Calculated properties

We ran rev-vdW-DF2 on CdPbPCl (P3m1, trigonal) and found that its DOS near EF (about ±0.2 eV) is 0.256 states/eV per atom.

We ran PBE on Hf2Zr2N3 (R3m, rhombohedral) ((0001)-plane biaxial strain: +1.6%, cell clamped out of plane) and found that its DOS near EF (about ±0.2 eV) is 0.663 states/eV per atom, its energy relative to the unstrained structure is 10.15 meV per atom and its average in-plane stress (tensile positive) is 7.161 GPa.